HCO* → CH* + O* step on a η2-CuAl(001) slab with Al/Cu termination, Miller indices referred to axes b < c < a; harmonic transition-state theory on rev-vdW-DF2 (remark: this method missed its lab check on barriers); log10 of the forward rate coefficient in s⁻¹ at 200 °C 6.6; log10 of the forward rate coefficient in s⁻¹ at 300 °C 7.7; log10 of the forward rate coefficient in s⁻¹ at 400 °C 8.4; log10 of the backward rate constant in site⁻¹ s⁻¹ at 300 °C and unit coverages -0.9
reaction chd* → cyclo[CH2CHCHCHCHCH]* + H* on Ru(0001) precovered with 1.3 PhEt per nm², 1.59 nm² cell, PhEt: ethylbenzene, chd: 1,3-cyclohexadiene; harmonic transition-state theory on rev-vdW-DF2 (remark: this method missed its lab check on clean surfaces' barriers; may be too fast, as any rise to the separated fragments isn't counted); log10 of the forward rate coefficient in s⁻¹ at 200 °C 13.0; log10 of the forward rate coefficient in s⁻¹ at 300 °C 13.1; log10 of the forward rate coefficient in s⁻¹ at 400 °C 13.1
formation of cyclo[CH<sub>2</sub>CHCHCHCHCH]* and H* from 1,3-cyclohexadiene adsorbed on Rh(100), chd: 1,3-cyclohexadiene; harmonic transition-state theory on r2SCAN+rVV10//rev-vdW-DF2 (remark: the same calculation in rev-vdW-DF2 missed its lab check on barriers); log10 of the forward rate coefficient in s⁻¹ at 200 °C 12.3; log10 of the forward rate coefficient in s⁻¹ at 300 °C 12.4; log10 of the forward rate coefficient in s⁻¹ at 400 °C 12.6; log10 of the backward rate constant in site⁻¹ s⁻¹ at 300 °C and unit coverages 4.9; common logarithm of the reaction probability per molecule striking the surface from the gas at 300 °C 0.0
elementary step NH<sub>3</sub>* → NH<sub>2</sub>* + H* on (CH<sub>3</sub>)<sub>3</sub>CN-covered Mo(321) with 3.0 preadsorbed (CH<sub>3</sub>)<sub>3</sub>CN per nm², 1.67 nm² surface supercell; harmonic transition-state theory on optB88-vdW//rev-vdW-DF2 (remark: the same calculation in rev-vdW-DF2 missed its lab check on clean surfaces' barriers; the layer rearranges into a lower form than its reference; the layer has a lower arrangement that the search missed; counts from the reactant's rearranged layer; the top may be too high, as its layer is in a higher form than the reactant's; the search may have missed a lower arrangement of the layer); log10 of the forward rate coefficient in s⁻¹ at 200 °C 5.9; log10 of the forward rate coefficient in s⁻¹ at 300 °C 7.1; log10 of the forward rate coefficient in s⁻¹ at 400 °C 7.9
reaction Ni(iPr-dad)* → Ni(CH3CH(CH3)NCHCHNC(CH3)CH3)* + H* on Ni/Si-terminated NiSi(010) (axes b < a < c), iPr-dad: 1,4-diisopropyl-1,4-diazabutadiene; harmonic transition-state theory on optB88-vdW//rev-vdW-DF2 (remark: the same calculation in rev-vdW-DF2 missed its lab check on barriers; the surface itself rearranges); log10 of the forward rate coefficient in s⁻¹ at 200 °C 7.3; log10 of the forward rate coefficient in s⁻¹ at 300 °C 8.1; log10 of the forward rate coefficient in s⁻¹ at 400 °C 8.8
reaction Ti(CH<sub>3</sub>)Cl<sub>3</sub>* → TiCl<sub>3</sub>* + CH<sub>3</sub>* on Si-terminated C54-TiSi<sub>2</sub>(111) precovered with 10.3 Cl per nm², 1.36 nm² surface supercell; harmonic transition-state theory on rev-vdW-DF2 (remark: this method missed its lab check on clean surfaces' barriers; the surface itself rearranges; the layer rearranges into a lower form than its reference; it may split as it lands; the layer has a lower arrangement that the search missed; counts from the reactant's rearranged layer; may include a further rebuilding of the surface; may be too fast, as any rise to the separated fragments isn't counted); log10 of the forward rate coefficient in s⁻¹ at 200 °C -2.1; log10 of the forward rate coefficient in s⁻¹ at 300 °C 0.4; log10 of the forward rate coefficient in s⁻¹ at 400 °C 2.1
the reaction Ir(CH2CHCH2)3* → Ir(CH2CHCH2)2* + CH2CHCH2* on Ir(111) precovered with 5.6 CO per nm², 1.61 nm² cell; harmonic transition-state theory on r2SCAN+rVV10//rev-vdW-DF2 (remark: the same calculation in rev-vdW-DF2 missed its lab check on clean surfaces' barriers; the barrier may be too high, as the path starts above the reactants' lowest state; no saddle was found on the path; may be too fast, as any rise to the separated fragments isn't counted); log10 of the forward rate coefficient in s⁻¹ at 200 °C 8.2; log10 of the forward rate coefficient in s⁻¹ at 300 °C 9.2; log10 of the forward rate coefficient in s⁻¹ at 400 °C 10.0
reaction AlH(CH3)2* → AlH(CH3)* + CH3* on Al-terminated RuAl(100) precovered with 1.9 tmm per nm², 1.07 nm² cell, tmm: trimethylenemethane; harmonic transition-state theory on optB88-vdW//rev-vdW-DF2 (remark: the same calculation in rev-vdW-DF2 missed its lab check on clean surfaces' barriers); log10 of the forward rate coefficient in s⁻¹ at 200 °C 1.8; log10 of the forward rate coefficient in s⁻¹ at 300 °C 3.7; log10 of the forward rate coefficient in s⁻¹ at 400 °C 5.1; log10 of the backward rate constant in site⁻¹ s⁻¹ at 300 °C and unit coverages 6.8; log10 of the reactive sticking probability at 300 °C, assuming no blocking by the layer 0.0